Simulation summary

When MoO2Cl2 adsorbed on a full inhibitor layer of bis(dimethylamino)dimethylsilane (bound by SiMe2(NMe2)2 → SiC4H12N* + C2H6N*; 1.1 per nm²) on pristine (100) surface of TiN (1.78 nm² cell) is calculated with transition-state theory on r2SCAN+rVV10 (remark: not checked against measurements; with estimated vibrations), the Arrhenius activation energy of molecular desorption (400 °C) is 4.01 eV, the log10 of the prefactor of molecular desorption in s⁻¹ (400 °C) is 19.1, the log10 of the rate constant of molecular desorption in s⁻¹ (250 °C) is -19.6, the log10 of the rate constant of molecular desorption in s⁻¹ (400 °C) is -10.9 and the log10 of the rate constant of molecular desorption in s⁻¹ (550 °C) is -5.5.
When the fluorine interstitial in bixbyite In2O3 (space group Ia-3) (charge -1, atom: In with 6 O at 2.15 to 2.32 Å and 1 F at 2.23 Å, 2.2 Å from the defect) is calculated with r2SCAN ΔSCF (remark: such values missed their lab check, which had only other elements), the core-level In 3d binding-energy shift (relative to the same site in the perfect crystal) is -0.33 eV, the core-level In 3d binding-energy shift (relative to the mean over In's sites in the perfect crystal) is -0.32 eV, the initial-state part of the In 3d shift (relative to the same site in the perfect crystal) is -0.38 eV and the final-state (screening) part of the In 3d shift (relative to the same site in the perfect crystal) is 0.05 eV.